Computed values

crystal & system & method & remark & bond length Ti-H [Å] & shortest bond length Ti-Ti [Å] & longest bond length Ti-Ti [Å] & bond length Ti-O (to the adsorbate) [Å] \\
\hline
Ti(0001) (clean surface) & surface Ti atom (bonded to H and 9 Ti, and to O of the adsorbate; 0.1 Å above the adsorbate-free surface's top heavy atom; one of 2 alike) beside reacted EtOH (split into C2H5O (on Ti) and H (on Ti)), θ = 0.84 nm⁻² & r2SCAN+rVV10 & other products may be lower & 2.03 & 2.76 & 3.05 & 2.14 \\